Computed values

* InNiPd₂ (No. 123), on the lattice of Pd2AuIn: r2SCAN meta-GGA mean distance to the nearest neighbour 2.837 Å, mean distance from the Ni site to its 12 nearest neighbours 2.866 Å
* VNi2Al (P4/mmm), +2% biaxial strain in the (001) plane, other dimensions held: r2SCAN meta-GGA mean distance to the nearest neighbour 2.512 Å, shortest distance from Al to its first shell of neighbours 2.488 Å, longest distance from Al to its first shell of neighbours 2.703 Å
* defect chalcopyrite Ga₂CoS₄, spins 120° spiral: DFT (PBEsol) mean distance to the nearest neighbour 2.246 Å
* MoNbF₆ (No. 225): DFT (PBEsol) (remark: doubtful) mean distance to the nearest neighbour 2.028 Å, mean distance from the Nb site to its 6 nearest neighbours 2.026 Å
* Pd₅PtAs (No. 123), +1.5% biaxial strain in the (001) plane, other dimensions held: r2SCAN meta-GGA mean distance to the nearest neighbour 2.600 Å, shortest distance from As to its first shell of neighbours 2.503 Å, longest distance from As to its first shell of neighbours 2.503 Å
* Ni₃Pt₂Mo₃Mn₂ (No. 123), on the lattice of Mn2Fe3Pt2Ni3: DFT (PBEsol) mean distance to the nearest neighbour 2.496 Å, mean distance from the Mo site to its 12 nearest neighbours 2.610 Å
* CoMo₂ (No. 140), -2.25% uniaxial strain along [110], other dimensions held: r2SCAN meta-GGA mean distance to the nearest neighbour 2.465 Å, shortest distance from Mo to its first shell of neighbours 2.490 Å, longest distance from Mo to its first shell of neighbours 3.144 Å
* InLa₅Se₄ (No. 87), +2% uniaxial strain along [110], other dimensions held: r2SCAN meta-GGA mean distance to the nearest neighbour 3.092 Å, shortest distance from La to its first shell of neighbours 3.085 Å, longest distance from La to its first shell of neighbours 3.206 Å
* Tl₂PbCaSe₂Br₂ (No. 160), +3.6% shear strain between [0001] and [11-20]: r²SCAN+rVV10 mean distance to the nearest neighbour 3.009 Å, shortest distance from Pb to its first shell of neighbours 2.987 Å, longest distance from Pb to its first shell of neighbours 3.154 Å
* Ni₅Al₄Ru (No. 156), on the lattice of RuCo4Ni5: DFT (PBEsol) mean distance to the nearest neighbour 2.401 Å, mean distance from the Al site to its 12 nearest neighbours 2.528 Å
* K2SnF6 (Fm-3m), on the lattice of Tl2SnF6: r2SCAN meta-GGA mean distance to the nearest neighbour 2.220 Å, mean distance from the K site to its 12 nearest neighbours 3.065 Å
* W₂ScNaO₈ (No. 164), on the lattice of NaAlW2O8: HSE06 hybrid DFT mean distance to the nearest neighbour 1.837 Å, mean distance from the Sc site to its 6 nearest neighbours 2.041 Å
* Y₃GeN (No. 221), on the lattice of La3GeN: DFT (PBEsol) mean distance to the nearest neighbour 2.687 Å, mean distance from the Y site to its 2 nearest neighbours 2.482 Å
* MgHg2S3 (P-3m1), on the lattice of MgHg2Se3: r2SCAN meta-GGA mean distance to the nearest neighbour 2.810 Å, mean distance from the S site to its 6 nearest neighbours 2.839 Å
* Ga₃Ag₄ZnSr₂ (No. 115), on the lattice of Sr2MgAg4Ga3: r2SCAN meta-GGA mean distance to the nearest neighbour 2.824 Å, mean distance from the Zn site to its 4 nearest neighbours 2.678 Å
* Cu2MoSe4 (I-42m), +1.2% shear strain between [100] and [001]: r²SCAN+rVV10 mean distance to the nearest neighbour 2.375 Å, shortest distance from Mo to its first shell of neighbours 2.364 Å, longest distance from Mo to its first shell of neighbours 2.365 Å
* body-centered cubic Ta, +1.12% shear strain between [001] and [110]: r2SCAN meta-GGA mean distance to the nearest neighbour 2.847 Å, shortest distance from Ta to its first shell of neighbours 2.847 Å, longest distance from Ta to its first shell of neighbours 2.877 Å
* orthorhombic AlKO₂, +1.6% biaxial strain in the (001) plane, other dimensions held: r2SCAN meta-GGA mean distance to the nearest neighbour 2.018 Å, shortest distance from O to its first shell of neighbours 1.762 Å, longest distance from O to its first shell of neighbours 1.771 Å
* NiPdPtFe (No. 25), -3.6% biaxial strain in the (100) plane, other dimensions held: DFT (PBEsol) mean distance to the nearest neighbour 2.509 Å, shortest distance from Ni to its first shell of neighbours 2.455 Å, longest distance from Ni to its first shell of neighbours 2.619 Å
* Ga₂Cd₂O₅ (No. 160), on the lattice of Cd2In2O5: HSE06 hybrid DFT mean distance to the nearest neighbour 2.130 Å, mean distance from the Ga site to its first shell of neighbours 2.146 Å
* Ti₅Te₆Se₂ (No. 12), on the lattice of Hf5Te6Se2: DFT (PBEsol) mean distance to the nearest neighbour 2.654 Å, mean distance from the Ti site to its first shell of neighbours 2.838 Å
* GaNi₂Co₂Sb (No. 187), on the lattice of Co2Au2GaSb: DFT (PBEsol) mean distance to the nearest neighbour 2.492 Å, mean distance from the Ni site to its 14 nearest neighbours 2.845 Å
* AuAgIr₄Y₆ (No. 139), on the lattice of Y6Cu4AgAu: DFT (PBEsol) mean distance to the nearest neighbour 2.967 Å, mean distance from the Ir site to its 14 nearest neighbours 3.177 Å
* TiMg₂GeO₆ (No. 12), on the lattice of Mg2SnGeO6: HSE06 hybrid DFT mean distance to the nearest neighbour 1.961 Å, mean distance from the Ti site to its 6 nearest neighbours 1.982 Å